Simulation summary

At the r²SCAN level, interstitial N paired with Cu substituting for Rh in Rh (space group Fm$\bar{3}$m, cubic) (108-site supercell, 3.32 Å apart, sharing 3 host neighbours, N beside 6 Rh) (remark: not checked against measurements) shows a binding energy (positive if they attract) of 0.176 eV.

According to r²SCAN, the substitutional Ti-P pair (both on Mo sites) in Mo (space group Im$\bar{3}$m, cubic) (108-site supercell, 2.73 Å apart, on lattice sites 2.73 Å apart, sharing no host neighbours) (remark: this method missed its lab check on indium's pairs in Cu and Ag) has a binding energy (positive if they attract) of -0.108 eV.

According to PBEsol on rescaled r2SCAN geometries, the Al-P pair (Al on Ru's site and P on Ru's site) in Ru (space group P63/mmc) (96-site supercell, 4.25 Å apart, on lattice sites 4.27 Å apart, sharing 3 host neighbours) (remark: the same calculation in r2SCAN missed its lab check on indium's pairs in Cu and Ag; the interaction reaches far, so further shells and periodic images may matter) has a binding energy (positive if they attract) of -0.304 eV.

According to RPBE on rescaled r2SCAN geometries, the Pt-O pair (Pt on Ni's site and O off-centre on a vacant Ni site) in NiSi (space group Pnma) (MnP type structure, 96-site supercell, 2.98 Å apart, on lattice sites 3.85 Å apart, sharing 2 host neighbours, O beside 3 Si) (remark: not checked against measurements; may include binding to the vacancy beside O; the interaction reaches far, so further shells and periodic images may matter) has a binding energy (positive if they attract) of 0.040 eV.